[DFT (PBEsol)] Zr3Ta4C7 in C2/m: density of states within about 0.4 eV of the Fermi energy = 0.283 states/eV per atom
[DFT-LDA] Ca3BN3 in P4/mmm: calculated largest gap near EF = 0.511 eV, calculated energy separation between the highest filled and lowest empty states = 0.511 eV
[DFT (PBEsol)] ZrGe3Si2N8 in Imm2: calculated largest gap near EF = 1.907 eV, calculated energy separation between the highest filled and lowest empty states = 1.907 eV
[DFT (PBE)] ScV4N5 in P4/mmm: lowest optical phonon frequency at Γ (imaginary shown as negative) = -61.03 1/cm